r2SCAN+rVV10 run on Pt adatom on bare ZrN(100) (remark: the program warned about an electronic state) finished: distance to the nearest Zr atom (at its lowest site) = 2.63 Å, height above the clean surface's outermost atom (at its lowest site) = 2.19 Å, Bader charge (at its lowest site) = -1.04 e, magnitude of its Hirshfeld spin moment (at its lowest site) = 0.00 μB
PBEsol run on single W adatom on the Zr(0001) surface (remark: functionals disagree on its spin) finished: distance to the nearest Zr atom (at the easiest hop's saddle) = 2.44 Å, height above the clean surface's outermost atom (at the easiest hop's saddle) = 1.57 Å, magnitude of its Hirshfeld spin moment (at the easiest hop's saddle) = 0.00 μB